Calculated properties

Calculations on the band of the symmetric C-H stretch of CH3 bonded to C (2 modes per cell) at the reacting site after the step O-H* + Hf(MeCp)2Me(OMe) → O-Hf(MeCp)2Me* + MeOH on hydroxylated α-cristobalite SiO2(101) (single silanols, 4.9 OH/nm²) (slab model with a cell area of 1.6 nm²) with rev-vdW-DF2 (remark: such values missed their lab check in r2SCAN+rVV10; the product may have lower forms) yield a harmonic wavenumber (intensity-weighted mean) of 2938 cm-1.